DFT results

With PBEsol ΔSCF on r²SCAN+rVV10 geometries, we obtain for a surface Ta atom (bonded to 5 N, and to S of the adsorbate; 0.7 Å below the adsorbate-free surface's top heavy atom) beside intact adsorbed thiophene on distorted, bare (100) slab of cubic TaN (surface coverage 0.65 nm⁻²) (remark: its lab check passed, but had no case like this; the thin slab distorts; the surface is metastable, as it has a lower form; the slab is probably too thin, so it may be 0.4 eV off) a Ta 4f7/2 binding energy shift relative to the substrate peak of -0.18 eV.